First-principles data

r2SCAN+rVV10//rev-vdW-DF2 gives Mo(PF3)5 adsorbed on Mo(110) precovered with 6.8 O per nm² (1.75 nm² cell) (remark: the same calculation in rev-vdW-DF2 missed its lab check on clean surfaces; a bond is so stretched that an adsorbate may be little more than its pieces) an E<sub>form</sub> using solid Mo and HF, PH<sub>3</sub> and H<sub>2</sub> gases as references of -11.85 eV. DFT-r2SCAN predicts that an O atom (bonded to 2 In and 2 Zn; 3.85 Å from the defect) at an O vacancy (charge +2; the missing O was bonded to 2 In and 2 Zn; nearest metals Zn at 2.4 Å, In at 2.5 Å, Zn at 2.7 Å, In at 2.8 Å and Zn at 2.9 Å) in amorphous InZnO_x (In/Zn = 1/1) (remark: such values missed their lab check; a learned potential made the glass) has a C_Q (e²qQ/h) of ¹⁷O of -1.95 MHz and a η (EFG) of 0.53. r2SCAN+rVV10 predicts that a top Hf atom (originally bonded to 4 O and 3 Cl) carrying 2 CF3COO (the surface has 2 Cl fewer) on chlorine-terminated m-HfO<sub>2</sub>(-111) with a Cl surface density of 9.2 nm⁻² (surface area of 1.31 nm² per cell) (remark: includes the strain of a crowded layer) has a net Bader charge on the Hf atom of 2.58 e, a total net charge on the ligands (Bader) of -1.51 e, an outward shift of the Hf atom of 3.81 Å, a smallest bond length linking the hafnium atom to the surface of 2.56 Å and a remaining surface coordination of the Hf atom, ligands excluded of 2. G0W0@ωB97X-D3(BJ)//ωB97X-D3(BJ) gives gaseous Ru(MeCp)(NH2) (name: amido(methylcyclopentadienyl)ruthenium) (remark: not checked against measurements) an ionization energy of occupied level 7, counted from the highest, degenerate levels grouped of 12.0 eV, an ionization energy of occupied level 8, counted from the highest, degenerate levels grouped of 12.6 eV, an ionization energy of occupied level 9, counted from the highest, degenerate levels grouped of 13.1 eV, an ionization energy of occupied level 10, counted from the highest, degenerate levels grouped of 13.7 eV, an ionization energy of occupied level 11, counted from the highest, degenerate levels grouped of 14.0 eV and an ionization energy of occupied level 12, counted from the highest, degenerate levels grouped of 14.6 eV. ωB97M-V/C-PCM//B3LYP-D4 predicts that water-induced Ga–N bond scission in aqueous GaF<sub>2</sub>(H<sub>2</sub>O)-NHGa(OH)<sub>2</sub>(H<sub>2</sub>O) (a molecular model of GaN) (model with 3 extra explicit waters, bond hydrolysis in pure water) (remark: this method missed its lab check; includes the metal's uptake of water; the metal may hold too few waters; forms with a further bridge, which can be much lower, were left out) has a relative Gibbs energy of the pre-reactive complex (25 °C, separated reactants as zero) of -8.2 kJ/mol, a transition-state Gibbs energy with respect to the separated reactants (Ga–N scission, 25 °C) of 32.7 kJ/mol and a relative free energy of the product complex (PC) at 25 °C, with the sum of the isolated reactants set to zero of -23.2 kJ/mol. r2SCAN+rVV10 gives the removal of one surface atom as AuH(g) on initially bare Au(100), after adsorbing 17.8 H per nm² (1.34 nm² cell) (remark: not checked against measurements; a rebuilt layer, which a real surface needn't reach; an upper bound) an energy cost of removal at the easiest site found, with any ligands abstracted from the surface of 2.85 eV. r2SCAN with half a core hole predicts that an O atom (neighbours Ga at 1.82 Å (which has 4 O), Ga at 1.89 Å (4 O), Zn at 2.00 Å (4 O)) in amorphous GaZnO_x (Ga/Zn = 1/2) (defect-free, melt-quenched sample 5, broadened by 1 eV, energy scale aligned to the experimental peak of ZnO) (remark: not checked against measurements; a learned potential made the glass) has an O K-edge XANES peak height (absolute cross section, peak 1 of 3) of 1.31 Mb, an oxygen K-edge photoabsorption cross section at peak 2 of 3 of 0.84 Mb and an O K-edge XANES intensity at the top of peak 3 of 3 (as a cross section) of 0.50 Mb. r2SCAN+rVV10 gives NF<sub>3</sub> adsorption on fluorinated bixbyite In<sub>2</sub>O<sub>3</sub>(111), bridging F coverage 3.4 nm⁻² (coverage 0.56 per nm², reacted: split into NO (with O from the surface, unbound) and 3 × F (on In), 3 F-N bonds opened) (remark: not checked against measurements; other products may be lower) a reactive adsorption energy from the gas (negative if exothermic) of -4.78 eV. HSE06 on r2SCAN geometries gives B at an Si lattice site, negative Frank partial (vacancy type), in Si (Fd-3m, No. 227) (Burgers vector 1/3⟨111⟩, line along ⟨110⟩, fault plane (111), core structure: 5/7 ring, with every atom fourfold, one defect per 15.4 Å of line) (remark: the same calculation in r2SCAN missed its lab check) a dislocation binding energy for a Fermi level 0.17 eV above the valence band maximum, positive if attractive of 0.74 eV and a dislocation binding energy for a Fermi level 0.92 eV above the valence band maximum, positive if attractive of 0.74 eV. DFT-r2SCAN predicts that tantalum at an interstitial site (Ta<sub>i</sub>) in alpha-Al<sub>2</sub>O<sub>3</sub> (R-3c, No. 167) (spin magnetic moments of 1 and 2 μB in charge states +2 and +1, respectively) (remark: one charge is never the lowest (negative U)) has a ΔQ (+2/+1) of 0.94 amu^½ Å and a maximum atomic displacement between charge states +2 and +1 of 0.08 Å. rev-vdW-DF2 gives HCOOH on the bare nickel (111) surface (associative (non-dissociative) adsorption at 1.20 nm⁻²) (remark: the same calculation in r2SCAN+rVV10 missed its lab check) a binding energy to the surface (negative if bound) of -0.67 eV. DFT-r2SCAN predicts that a titanium dopant on a magnesium site (Ti<sub>Mg</sub>) in B1 MgO (spin magnetic moments of 1 and 2 μB in charge states +1 and 0, respectively) (remark: the carrier changes its orbital on the way; such barriers missed their lab check, and real ones can be far lower) has an E<sub>b</sub> (Marcus), electron capture, q = +1 of 0.01 eV and a hole capture barrier from Marcus theory (initial charge state 0) of 1.77 eV.